Computed values

## protolytic ligand substitution of Al(CH<sub>3</sub>)<sub>2</sub>Cl(g) with CH<sub>3</sub>C(O)OH(g) that produces Al(CH<sub>3</sub>C(O)O)(CH<sub>3</sub>)Cl(g) and releases CH<sub>4</sub>(g)
ωB97X-D3(BJ) results
d(Al-C) for the reacting bond of reactant 1: 1.94 Å
Mayer bond order (MBO) of the reactive Al–C bond in the first reactant: 1.10
Hirshfeld charge of Al in the first reactant: 0.58 e
H–O interatomic distance for the bond undergoing reaction in the second reactant: 0.97 Å
Mayer bond index for the H-O bond that reacts in the second reactant: 0.95

## fivefold site of GaF<sub>3</sub>(01-12), ligand transfer F* + BCl3 → Cl* + BFCl2, which hands Cl to a top Ga atom (originally bonded to 5 F; already with 2 Cl in place of as many F), 2.01 nm² surface cell
HSE06-D3(BJ)//r2SCAN+rVV10 results
remark: not checked against measurements; other bonds change too
energy change of reaction, separated reactants to products after desorption: -0.08 eV
energy of reaction from the isolated reactants to the adsorbed products, without desorption: -0.76 eV
energy to desorb the gaseous product: 0.68 eV

## pristine Si<sub>0.5</sub>Ge<sub>0.5</sub>(100) with buckled dimers in a p(2×2) arrangement, surface Si atom (bonded to 2 Si and Ge, and to C of the adsorbate; 0.4 Å below the adsorbate-free surface's top heavy atom) beside reacted Pt(MeCp)Me3 (split into C8H13Pt (on Ge and Si) and CH3 (on Si)), at a coverage of 0.82/nm²
r2SCAN on r2SCAN+rVV10 geometries results
remark: one random arrangement of the alloy; other products may be lower
Bader atomic charge q(Si) in the electronic ground state: 0.83 e
Bader charge on core-ionised Si, counting the hole's positive charge: -0.47 e

## amorphous Al3O3N, one Kr atom, at one cell's lowest site, centred 1.56 Å from the nearest atom of the undisturbed glass, closest contact Kr to O 2.78 Å
rev-vdW-DF2 on r2SCAN+rVV10 geometries results
remark: not checked against measurements; a learned potential made the glass; bonds of the glass change
E(host + dissolved gas) − E(host) − E(free gas): 2.27 eV

## amorphous InZnO_x (In/Zn = 1/2), O atom (bonded to 4 Zn; 3.10 Å from the defect) at interstitial H (charge +1; as a hydroxyl; nearest metals Zn at 2.4 Å, Zn at 2.5 Å, Zn at 2.6 Å, Zn at 2.7 Å and In at 2.7 Å)
HSE06 on r2SCAN geometries results
remark: such values missed their lab check; a learned potential made the glass
¹⁷O quadrupole coupling constant (C_Q): -1.05 MHz

## amorphous InGaO_x (In/Ga = 1/5), O atom (neighbours Ga at 1.87 Å (which has 4 O), Ga at 1.97 Å (4 O), In at 2.27 Å (5 O), In at 2.47 Å (6 O); 1.48 Å from the defect) at an O vacancy (charge +2; the missing O was bonded to 3 Ga; nearest metals Ga at 1.6 Å, Ga at 2.0 Å, Ga at 2.1 Å, In at 2.9 Å and Ga at 3.6 Å), smeared by 1 eV, energy axis anchored to the peak position measured for ZnO
r2SCAN with a full core hole results
remark: not checked against measurements; a learned potential made the glass
absolute height of the 1st of 3 peaks in the oxygen K-edge absorption spectrum: 1.71 Mb
X-ray absorption cross-section σ at the 2nd of 3 O K-edge peaks: 0.68 Mb
O K-edge XANES intensity at the top of peak 3 of 3 (as a cross section): 0.59 Mb

## an O vacancy with added H near the interface of amorphous HfO2 on amorphous InGaZnO4, 1.9 Å into the amorphous HfO2 from interface 1
DFT-r2SCAN results
remark: one site in one model; includes a wider rearrangement of the stack; a lower structure may be missing; the passivant doesn't stay bonded at the defect; not checked against measurements
passivation reaction energy referenced to H<sub>2</sub> molecules, with the Fermi level at mid-gap of amorphous InGaZnO<sub>4</sub> (negative = exothermic): -1.99 eV

## reconstructed m-HfO<sub>2</sub>(001), clean until 0.9 O per nm² were replaced by S, recoil ejection of HfS from the surface, 21.61 eV recoil along the outward surface normal applied to HfS as a unit, bridging ligands included, 5 Hf-O and 2 S-Hf surface bonds, Hf 0.88 Å beneath the topmost atom, 1.06 nm² supercell, T = 0 K, single MD trajectory, fragment taken as the kicked atoms with any ligands carried along, less any that detached
r2SCAN molecular dynamics results
backward pull on the departing fragment at 118.75 fs: 1.00 eV/Å
backward pull on the departing fragment at 155.43 fs: -0.85 eV/Å
backward pull on the departing fragment at 198.06 fs: 0.25 eV/Å
backward pull on the departing fragment at 242.65 fs: -0.57 eV/Å

## single NO molecule on a free-standing h-BN monolayer containing a ten-atom hole of two fused rings, with one H on each of its 8 rim atoms, after relaxation the defect differs on its two sides, one called upper
RPBE-D3(0) on r2SCAN+rVV10 geometries results
remark: r2SCAN+rVV10 missed its lab check on the few such cases measured; partly strain, at r2SCAN+rVV10's lattice constant
barrier to pass through the sheet from its deepest physisorption well: 0.062 eV

## CH<sub>3</sub>CH<sub>2</sub>OH* → CH<sub>3</sub>CHOH* + H* on Rh(111) precovered with 9.9 F/nm², surface cell area 1.01 nm²
harmonic transition-state theory on r2SCAN+rVV10//rev-vdW-DF2 results
remark: the same calculation in rev-vdW-DF2 missed its lab check on clean surfaces' barriers; any barrier to entering the layer is left out; the slab's lower magnetic state isn't used
common logarithm of the reaction probability per surface collision from the gas phase at 300 °C, layer blocking not included: 0.0

## interface model 3 of SiO<sub>2</sub> on Si(001), Si dangling bond (backed by three Si, a centre of the Pb family) near the interface, 0.9 Å into the Si from interface 1, total charge +1, reaction: Si-F → bare Si + F in a nearby bond
DFT-HSE06 results
remark: one path at one site in one model; more than one step, with one saddle converged; not checked against measurements
transition-state energy relative to the neutral passivated site and a hole at the Si valence-band maximum: 3.20 eV

## dissociation of adsorbed MoOCl<sub>3</sub> into MoOCl<sub>2</sub>* and Cl* on Si-terminated Mo<sub>5</sub>Si<sub>3</sub>(110)
optB88-vdW//rev-vdW-DF2 results
remark: this method puts whole depositions too far uphill; a bond is so stretched that an adsorbate may be little more than its pieces
reaction energy with each species adsorbed separately: -0.72 eV

## amorphous InGaZnO<sub>4</sub> with 6.9 OH/nm², band of the bend of OH bonded to two Zn (mixed with the bend of OH bonded to Ga and In; the lower in wavenumber of 2 such; one mode per cell) at the reacting site before the step O-H* + O-AlMe2* → (O)2AlMe* + CH4 (earlier: AlMe3 monomer binds at O-H and loses Me as CH4), cell area 1.2 nm²
r2SCAN+rVV10 results
remark: one small patch, and a learned potential made the glass; noisy force constants
portion of the band attributable to the stated motion: 56 %

## aqueous cleavage of the Si-C bond of Si(OH)2-CH2 in the ring Si(OH)2CH2(SiH2CH2) (a cluster model of SiC or SiCO) by HF2⁻, microsolvated by 3 extra waters, 1 mol/L etchant, associative route
LC-ωPBE-D3(BJ)/SMD//B3LYP-D4 results
remark: this method missed its lab check; the change with temperature is unreliable
log10 k (Eyring, per bond, k in s⁻¹, 80 °C, 1 M etchant): -2.1

## CCHCHCHC* → CCHCHCC* + H* on the Al-terminated D0₂₃ ZrAl<sub>3</sub>(110) surface
harmonic transition-state theory on rev-vdW-DF2 results
remark: this method missed its lab check on barriers
decadic logarithm of the forward rate coefficient in s⁻¹ at 200 °C: 3.7
decadic logarithm of the forward rate coefficient in s⁻¹ at 300 °C: 5.4
decadic logarithm of the forward rate coefficient in s⁻¹ at 400 °C: 6.5
common logarithm of the rate constant of the back reaction in s⁻¹ per site, at 300 °C and unit coverages: 5.7

## product complex of the gas-phase abstraction Ru(MeCp)2 + O → Ru(cyclo[C(CH2)CHCHCHCH])(MeCp) + OH, triplet spin state
PBE0-D3(BJ)//ωB97X-D3(BJ) results
remark: not checked against measurements
ΔH(298 K) relative to separated reactants: -113.8 kJ/mol